With SevenNet-0 (machine-learned potential), we obtain for the (11-20) trigonal YScAlN$_3$ surface [P3m1, no. 156] (9.5 Å film) a surface energy per unit area of 1.5 J m-2.
With r²SCAN+D3(BJ), we obtain for the (100) tetragonal SnP surface (11.5 Å film) (remark: doubtful: it includes the strain energy of another functional's geometry) a surface energy per unit area of 0.8 J m-2.
With MACE-MPA-0 (machine-learned potential), we obtain for the (001) tetragonal ordered Sn$_{0.5}$Ge$_{0.5}$O$_2$ surface [P-42$_1$m, no. 113] (18.3 Å film) a surface energy per unit area of 2.1 J m-2.
Calculations on the (111) antifluorite Li$_2$O surface (21.4 Å film) with PET-MAD-S 1.6+D3(BJ) (machine-learned potential) yield a surface energy per unit area of 1.0 J m-2.
Calculations on the (010) orthorhombic ordered Sn$_{0.5}$Ge$_{0.5}$N surface [Ima2, no. 46] (7.7 Å film) with MACE-MPA-0 (machine-learned potential) yield a surface energy per unit area of 0.7 J m-2.
With PET-OMat-S (machine-learned potential), we obtain for the (001) monoclinic TiIrSi$_2$ surface [P2$_1$/m, no. 11] (18.1 Å film) a surface energy per unit area of 1.8 J m-2.
With PBEsol, we obtain for the (100) orthorhombic Cd$_2$ZnS$_2$Se surface [Imm2, no. 44] (8.1 Å film) a surface energy per unit area of 0.4 J m-2.
Calculations on the (001) orthorhombic TiO$_2$ surface [Pnma, no. 62] (18.0 Å film) with Buckingham (force field) yield a surface energy per unit area of 0.7 J m-2. As measured, TiO2 (rutile, P42/mnm) has a mean surface energy of 2.2 J/m² (anhydrous surface).
Calculations on the (10-10) wurtzite GaAs surface [P6$_3$mc, no. 186] (3.5 Å film) with PET-MAD-S 1.6 (machine-learned potential) yield a surface energy per unit area of 0.5 J m-2. In experiments on GaAs (F-43m), the surface energy is 0.76 J/m² (single crystal, (110) face, double cantilever beam).
Calculations on the (0001) hcp Cu surface [P6$_3$/mmc, no. 194] (10.3 Å film) with MEAM (force field) yield a surface energy per unit area of 1.2 J m-2. In the lab, Cu (Fm-3m) shows a mean surface energy of 1.65 J/m² (solid-vapour).
With r2SCAN, we obtain for the (001) surface of TiCoSi [Pnma] (10.3 Å film) (remark: doubtful: it includes the strain energy of another functional's geometry) a surface energy per unit area of 2.9 J m-2.
Calculations on the (110) orthorhombic ordered Zr$_{0.5}$Ti$_{0.5}$Si$_2$ surface [F222, no. 22] (4.3 Å film) with PBEsol yield a surface energy per unit area of 2.0 J m-2.
With PBEsol, we obtain for the (10-10) hexagonal MgS surface [P6$_3$mc, no. 186] (3.4 Å film) (remark: doubtful: it includes the strain energy of another functional's geometry) a surface energy per unit area of 0.5 J m-2.
Calculations on the (010) MnP-type NiGe surface (5.1 Å film) with PET-OMat-S (machine-learned potential) yield a surface energy per unit area of 1.3 J m-2.
Calculations on the (110) orthorhombic ordered CuHg$_{0.5}$Zn$_{0.5}$ surface [Pmmm, no. 47] (6.4 Å film) with PW91 (remark: doubtful: it includes the strain energy of another functional's geometry) yield a surface energy per unit area of 0.8 J m-2.
Calculations on the (110) cubic CdS surface [F-43m, no. 216] (10.4 Å film) with PBE yield a surface energy per unit area of 0.4 J m-2.
With PBEsol, we obtain for the (100) tetragonal LiSc surface [P4/nmm, no. 129] (6.4 Å film) a surface energy per unit area of 0.9 J m-2.
Calculations on the (010) monoclinic MnPd$_4$Zn surface [P2$_1$/m, no. 11] (6.2 Å film) with r2SCAN (remark: not the ground state; doubtful: it includes the strain energy of another functional's geometry) yield a surface energy per unit area of 1.6 J m-2.
With r2SCAN, we obtain for the (001) surface of Zr3CN2 [I4/mmm] (20.8 Å film) (remark: doubtful: it includes the strain energy of another functional's geometry) a surface energy per unit area of 1.3 J m-2.
Calculations on the (110) rock-salt NaCl surface [Fm-3m, no. 225] (4.0 Å film) with LAK (remark: doubtful: it includes the strain energy of another functional's geometry) yield a surface energy per unit area of 0.4 J m-2. Experimentally, NaCl (Fm-3m) has a surface energy of 0.3 J/m² (single crystal).
With PBEsol, we obtain for the (010) orthorhombic NiAsP surface [Pca2$_1$, no. 29] (16.7 Å film) a surface energy per unit area of 1.0 J m-2.
Calculations on the (110) surface of Ni2ZnGa [P4/mmm] (10.1 Å film) with r2SCAN (remark: doubtful: it includes the strain energy of another functional's geometry) yield a surface energy per unit area of 1.4 J m-2.
Calculations on the (100) monoclinic MgSb$_2$ surface [P2$_1$/m, no. 11] (9.1 Å film) with PBEsol yield a surface energy per unit area of 0.5 J m-2.
Calculations on the (001) beta-Ga$_2$O$_3$ surface (11.4 Å film) with LDA (remark: doubtful: it includes the strain energy of another functional's geometry) yield a surface energy per unit area of 1.4 J m-2.
Calculations on the (11-20) rhombohedral FePd surface [R-3m, no. 166] (4.0 Å film) with PET-OMat-S (machine-learned potential) yield a surface energy per unit area of 1.7 J m-2.
Calculations on the (010) orthorhombic GaNbO$_4$ surface [Cmmm, no. 65] (13.4 Å film) with PBEsol yield a surface energy per unit area of 0.3 J m-2.
With PET-MAD-S 1.6 (machine-learned potential), we obtain for the (100) orthorhombic HfZrSiGe surface [Pmn2$_1$, no. 31] (5.7 Å film) a surface energy per unit area of 1.8 J m-2.
Calculations on the (001) face of moganite (SiO$_2$) (3.4 Å film) with r2SCAN yield a surface energy per unit area of 1.0 J m-2. In the lab, SiO2 (phase not stated) shows a mean surface energy of 0.2577 J/m² (powder, filler surface in air, sum of dispersion and polar components, gravimetric wetting measurement).
With AM05, we obtain for the (11-20) hexagonal Cr$_2$CO surface [P-6m2, no. 187] (5.4 Å film) (remark: doubtful: it includes the strain energy of another functional's geometry) a surface energy per unit area of 2.2 J m-2.
With MACE-MPA-0 (machine-learned potential), we obtain for the (100) surface of NiAgIn4 [I422] (10.0 Å film) a surface energy per unit area of 0.5 J m-2.
Calculations on the (100) orthorhombic PdNiGe$_2$ surface [Pmn2$_1$, no. 31] (5.3 Å film) with PBEsol yield a surface energy per unit area of 1.4 J m-2.
With PET-MAD-S 1.6 (machine-learned potential), we obtain for the (11-20) rhombohedral ordered In$_{0.5}$Al$_{0.5}$Sb surface [R3m, no. 160] (9.1 Å film) a surface energy per unit area of 0.5 J m-2.